DFT results

WC predicts that B3AlP2Sb2 (P3m1, #156) (remark: doubtful: it includes the strain energy of another functional's geometry) has a formation energy from the elements of 0.13 eV/atom.
SevenNet-l3i5 (machine-learned potential) predicts that InScSeTe2 (R-3m, #166) (remark: doubtful: it includes the strain energy of another functional's geometry) has a formation energy from the elements of -0.82 eV/atom.